{"compound": "bare alpha-Al2O3 (0001)", "system": "C atom (in C5H7O2; bonded to 3 H and C; one of 2 alike) of reacted acetylacetone (enol) (split into C5H7O2 (on Al) and H (on O)), adsorbed at an areal density of 0.73/nm²", "method": "r2SCAN ΔSCF on r2SCAN+rVV10 geometries", "remark": "not checked against measurements; other products may be lower", "C 1s chemical shift relative to C bonded to 3 H and C in gas-phase Hacac, mean of 2 such atoms [eV]": -0.68, "initial-state part of the C 1s shift (relative to C bonded to 3 H and C in gaseous Hacac, a mean over 2 such atoms) [eV]": 0.27, "final-state (screening) part of the C 1s shift (relative to C bonded to 3 H and C in gaseous Hacac, a mean over 2 such atoms) [eV]": -0.95}
{"compound": "α-cristobalite SiO2(101) surface with 4.9 single silanol groups per nm²", "system": "C atom (bonded to 3 C and Ga; one of 3 alike) of intact adsorbed Ga(tBu)3, adsorbed at an areal density of 0.61/nm²", "method": "HSE06 ΔSCF on r2SCAN+rVV10 geometries", "remark": "not checked against measurements", "core-level C 1s binding-energy shift (relative to C bonded to 3 C and Ga in gaseous Ga(tBu)3) [eV]": -0.70}
{"compound": "amorphous HfO2 bearing 6.7 OH groups per square nanometer", "system": "C atom (in C6H16HfN2; bonded to 2 H, N and C; one of 2 alike) of the adsorbed product of the step O-H* + O-Hf(NEtMe)3* → (O)2Hf(NEtMe)2* + HNEtMe (earlier: Hf(NEtMe)4 binds at O-H and loses NEtMe as HNEtMe), adsorbed at an areal density of 0.84/nm²", "method": "r2SCAN ΔSCF on r2SCAN+rVV10 geometries", "remark": "not checked against measurements; one small patch, and a learned potential made the glass; the product may have lower forms", "C 1s binding energy shift relative to C bonded to 2 H, N and C in gas-phase Hf(NEtMe)4 [eV]": -0.71, "C 1s initial-state shift vs. C bonded to 2 H, N and C in gas-phase Hf(NEtMe)4 [eV]": 0.09, "final-state relaxation contribution to the C 1s XPS shift relative to C bonded to 2 H, N and C in the gas-phase Hf(NEtMe)4 molecule [eV]": -0.80}
{"compound": "Ru(0001) slab with an ordered (2×2) overlayer of O adatoms in threefold hcp positions (¼ monolayer)", "system": "C atom (in C6H5S; bonded to H and 2 C, and to Ru of the surface; C-C 1.44 to 1.45 Å, C-surface Ru 2.20 Å; one of 3 alike) of reacted PhSH (split into C6H5S (on O and Ru) and H (on Ru)), adsorbed at an areal density of 0.99/nm²", "method": "RPBE ΔSCF on r2SCAN+rVV10 geometries", "remark": "not checked against measurements; other products may be lower", "core-level C 1s binding-energy shift (relative to C bonded to H and 2 C in gaseous PhSH, a mean over 3 such atoms, after adding the adsorbate-free surface's work function) [eV]": -1.22}